S4 Se3 Si1 Y8 (R-3m, rhombohedral) was studied in r²SCAN, where its incompressibility equals 87 GPa. Mg1 Ni1 Sc1 (Cmcm, orthorhombic) was studied in r²SCAN, where its incompressibility equals 64 GPa. Within r²SCAN+rVV10, Ba3ScAs3 (P21/c) is found to have an incompressibility of 35 GPa. Au2 Ba8 Pd1 (C2/m, monoclinic) was studied in r²SCAN, where its incompressibility equals 15 GPa. Within r²SCAN, Cu3 Pd3 Ti2 (R32, rhombohedral) is found to have an incompressibility of 173 GPa. Within r²SCAN, In5 Pr1 Rh1 (P4/mmm, tetragonal) is found to have an incompressibility of 75 GPa. Within r²SCAN, Y4NiRu3 (I4/mmm) is found to have an incompressibility of 109 GPa. Within r²SCAN, Ge1 In2 Mg1 O6 (R3, rhombohedral) is found to have an incompressibility of 164 GPa.